Formula; System; Method; Remark; Energy of the heaped or upright form less the flat-lying form [eV]
a 5-atom W cluster on Ti(0001); unreacted with the surface; r2SCAN+rVV10; "this method missed its lab check; the slab's magnetism may be an artefact"; 0.80
Sb 5-atom cluster on α-cristobalite SiO2(101) with 4.9 F per square nanometre; unreacted with the surface; PBEsol; "the same calculation in r2SCAN+rVV10 missed its lab check; the flat form isn't level"; -1.10
Pd_6 on hydroxylated α-Al2O3(0001) (15.3 bridging OH nm⁻²); unreacted with the surface; r2SCAN+rVV10; "this method missed its lab check; may include a change of the surface itself; the flat form may be barely stable, or a saddle; the flat form isn't level"; -1.83
Ta4/Mo(110); unreacted with the surface; RPBE; the same calculation in r2SCAN+rVV10 missed its lab check; 2.69
a 5-atom Ni cluster on Si(111), with one CH3 on each top Si atom; unreacted with the surface; r2SCAN+rVV10; "this method missed its lab check; may include a change of the surface itself; an atom lies within the surface; a larger cell may hold a lower, longer shape; the flat form isn't level"; 1.80
Pt_2 cluster on TiN(111) with O at 100% of the next-layer N sites; unreacted with the surface; PBEsol; "the same calculation in r2SCAN+rVV10 missed its lab check; rests on an intact structure that is metastable against reacting with the surface; the heaped form may be barely stable, or a saddle; an idealized termination"; 0.12
Rh6 cluster on defective freestanding 1L-MoS2, with 1 of every 16 top-face S atoms missing; unreacted with the surface; HSE06+D3(BJ)//r2SCAN+rVV10; "the same calculation in r2SCAN+rVV10 missed its lab check; rests on an intact structure that is metastable against reacting with the surface; the program warned about an electronic state"; -0.50
Au4/Ag(111); unreacted with the surface; RPBE; "the same calculation in r2SCAN+rVV10 missed its lab check; a larger cell may hold a lower, longer shape"; 0.16
Au4/W(110); unreacted with the surface; RPBE; "the same calculation in r2SCAN+rVV10 missed its lab check; a larger cell may hold a lower, longer shape"; 0.65
Al_4 on clean Ta-terminated θ-TaN(0001); unreacted with the surface; PBEsol; "the same calculation in r2SCAN+rVV10 missed its lab check; a larger cell may hold a lower, longer shape"; 1.65
Mo_n (n = 6) on O-precovered Ru(0001) (¼ ML O in hcp hollows, 2×2 periodicity); unreacted with the surface; r2SCAN+rVV10; "this method missed its lab check; a larger cell may hold a lower, longer shape; rests on an intact structure that is metastable against reacting with the surface; the slab's magnetism may be an artefact; the heaped form may be barely stable, or a saddle"; 0.77
Mo_6 supported on single-layer h-BN; unreacted with the surface; PBEsol; the same calculation in r2SCAN+rVV10 missed its lab check; -2.92